Computed values

compound & symmetry & case & functional & remark & result \\
\hline
ZnAg$_{4}$Sc$_{5}$ & P4/mmm, no. 123 & - & HSE06 & - & computed E$_{g}$ 0.00 eV \\
In$_{4}$MnMgSe$_{8}$ & R3m, no. 160 & - & PBEsol & - & density 5.485 g/cm^3; mean nearest-neighbour distance 2.630 Å; a 7.978 Å; cell length c 19.29 Å; average distance d$_{avg}$ from Se to the 4 nearest atoms 2.688 Å \\
ordered In$_{0.5}$Al$_{0.5}$Se & I4/mcm, no. 140 & (100) surface, 8.1 Å thick film & PBEsol & doubtful & density of electronic states g(E) within roughly 0.2 eV on either side of the Fermi level 0.158 states/eV per atom \\
SrTaF7 & P21/m & (010) surface, 14.4 Å film & HSE12s & - & valence band maximum below the vacuum level 11.46 eV \\
BaPt2P2 & I4/mmm & neutral P interstitial, 25-atom cell & r²SCAN & - & density of electronic states g(E) within roughly 0.4 eV on either side of the Fermi level 0.340 states/eV per atom \\
In$_{4}$Pt$_{3}$ & R-3m, no. 166 & Cd-on-In substitution (7-fold site), site fraction 1/16 & r²SCAN & - & a 4.194 Å; cell length c 28.99 Å; mean dopant–neighbour distance over the 7 closest atoms 2.859 Å; volume change per atom -0.122 % \\
PtSrO$_{3}$ & Cmcm, no. 63 & (110) surface, 6.1 Å thick film & HISS+SOC & - & computed E$_{g}$ 2.44 eV \\
Fe2P2O7 & C2/m & (010) surface, 11.9 Å film & r²SCAN & doubtful: the cells may differ in a second way, such as a distortion that only some of them made, so their differences needn't come from the stated change & electron affinity χ 3.44 eV \\
ordered CaMg$_{0.5}$Zn$_{0.5}$Bi$_{2}$ & C2, no. 5 & Ga-on-Zn substitution, site fraction 1/4 & optPBE-vdW & - & density of electronic states g(E) within roughly 0.4 eV on either side of the Fermi level 0.239 states/eV per atom \\
ordered Ga$_{0.5}$Al$_{0.5}$Cl$_{2}$ & P2$_{1}$/c, no. 14 & - & SevenNet-l3i5 (machine-learned potential) & - & average volume per atom 34.3 Å³ per atom \\
güggenite (Cu$_{2}$MgO$_{3}$) & - & Ta-on-Mg substitution, site fraction 1/8 & N12 & - & density of electronic states g(E) within roughly 0.4 eV on either side of the Fermi level 0.437 states/eV per atom \\
Mg$_{2}$B & P-3m1, no. 164 & (11-20) surface, 9.4 Å thick film & rVV10 & - & WF 3.92 eV \\